First-principles data

Calculations on Na on the Ga site in wurtzite GaN [P63mc] (charge +1, spin 3/2, about C3v symmetry, nucleus: Na with 4 N at 2.22 to 2.23 Å, part of the defect, 2.23 Å from the atom with the most spin) with r2SCAN on HSE06 geometries (remark: the isotropic part lacks core polarization) yield an isotropic ²³Na HFCC of -18.3 MHz and an anisotropic ²³Na hyperfine constant b (A∥ = a + 2b) of -1.57 MHz.